[DFT-LDA] zinc-blende ZnO, (110)-oriented surface, 9.7 Å thin film: theoretical min. direct gap = 1.116 eV [experimental value: bulk ZnO (zinc blende, F-43m): band gap = 3.27 eV]
[GGA-PBEsol] MoTa2CN2 (space group Amm2, orthorhombic), (010)-oriented surface, 18.2 Å thin film: theoretical bandgap energy = 0.0 eV
[GGA-PBE] Nb3TaC4 (space group P-6m2, hexagonal), neutral Nb vacancy (V(Nb)) (site 1 of 2), 32-atom supercell, referenced to the pure elements (remark: doubtful: it includes the strain energy of another functional's geometry): ΔEf = 4.5 eV
[r²SCAN] In2GaAs3 (space group Cm): cell parameter a = 7.305 Å, b-axis length = 12.64 Å, c lattice constant = 4.209 Å
[HSE06@PBE] ZrS2 (space group P-3m1), sheet, 3 layers: theoretical min. direct gap = 2.783 eV
[GGA-PBEsol] GeSb2Se4, Bi substitutional on Sb (Bi(Sb)) (site 2 of 2) in a sheet, 1 of 8 replaced: theoretical HOMO-LUMO energy gap ΔEHL = 0.000 eV
[AM05] wurtzite BP (space group P63mc), (10-10) surface, 11.0 Å film: electron affinity (EA) = 4.5 eV
[PBE+D2] gamma-Ge3N4 (remark: doubtful: it includes the strain energy of another functional's geometry): formation energy from the elements = -0.1 eV per atom [experimental value: Ge3N4 (phase not stated): formation enthalpy = -15.1 kcal/mol (298 K)]
[PET-OMat-S (machine-learned potential)] TaMoS4 (space group P-6m2), Y substituting for Ta, 1 in 4 (remark: doubtful: it includes the strain energy of another functional's geometry): ΔE_sub = 0.4 eV
[DFT-LDA] MnSb, (10-10) film, about 10 Å thick, with Bi for the outermost Sb: vacuum work function = 4.4 eV
[GGA-PBEsol] GaInS2 (space group Pmn21, orthorhombic): formation energy from the elements = -0.6 eV per atom
[DFT-LDA] ReMoS3Se (space group P3m1, trigonal), Sb substitutional on Se (Sb(Se)), -3% biaxial strain in the (0001) plane, 1/4 doping (remark: doubtful: it includes the strain energy of another functional's geometry): ΔE_sub = 0.4 eV
[PBE+D3(BJ)] SnGeS2Se2 (space group Pm, monoclinic) (remark: doubtful: the gap is so narrow that the bands may be inverted): CBM effective mass = 0.40 m_e
[DFT-LDA] Ga2InN3 (space group P3m1, trigonal), O substitutional on N (O(N)) (next to 1 Ga and 3 In), 1 of 12 replaced: theoretical largest energy gap near the Fermi level = 0.491 eV, theoretical HOMO-LUMO energy gap ΔEHL = 0.000 eV
[GGA-PBE] AlInCO (space group P3m1, trigonal), (11-20)-oriented surface, 8.5 Å thin film: density of states N(E) averaged over approximately EF ± 0.2 eV = 0.151 states/eV per atom
[GGA-PBE] InScLi2O4 (space group I-4m2, tetragonal): CBM effective mass = 0.43 m_e
[PBE0@PBE] GeSiN2O (space group Cc), (010) surface, 8.5 Å film: theoretical bandgap energy = 4.5 eV
[PET-OMat-S (machine-learned potential)] rutile CrO2, (100)-oriented surface, 11.0 Å thin film: specific surface energy = 1.2 J m-2
[GGA-PBE] IrWO4 (space group Cmmm, orthorhombic), (010)-oriented surface, 13.5 Å thin film: specific surface energy = 0.8 J m-2
[GGA-PBEsol] PdAu (space group P-6m2): formation energy from the elements = 0.0 eV per atom
[GGA-PBEsol] ReNbMo2S8, two-dimensional (2D) nanosheet: IP = 5.9 eV
[MACE-MPA-0 (machine-learned potential)] ZnMg2 (space group C2/m, monoclinic), (001)-oriented surface, 7.1 Å thin film: specific surface energy = 0.7 J m-2
[SevenNet-l3i5 (machine-learned potential)] In2MgN2 (space group R-3m, rhombohedral): formation energy from the elements = -0.2 eV per atom
[r²SCAN] β-Si3N4 (space group P63/m, hexagonal), (0001)-oriented surface, 7.3 Å thin film: electron affinity (EA) = 3.6 eV [experimental value: Si3N4 (amorphous): electron affinity = 2.1 eV]